Simulation summary

InTe (indium monotelluride), sheet, uniaxially strained in-plane by +1%, normal to a shortest lattice vector
functional: AM05
conduction band minimum below the vacuum level: 3.87 eV

body-centered cubic tungsten
functional: DFT-LDA
a: 3.136 Å
density: 19.80 g/cm³
average nearest-neighbour interatomic distance: 2.716 Å
measured: a = 3.158 Å (bcc, 298 K), density = 19.3 g/cm³ (bulk)

NaBiS2 (space group P4/mmm)
functional: DFT (PBE)
a: 4.096 Å
lattice constant c: 5.562 Å
density: 5.269 g/cm³
average nearest-neighbour interatomic distance: 2.781 Å

zinc-blende aluminum arsenide (space group F4̄3m), (001) in-plane biaxial strain of -3%, no out-of-plane cell relaxation
functional: HSE06@PBE
calculated minimum direct energy gap: 3.010 eV
measured: unstrained AlAs (zinc blende, F-43m): smallest direct gap = 3.03 eV (300 K)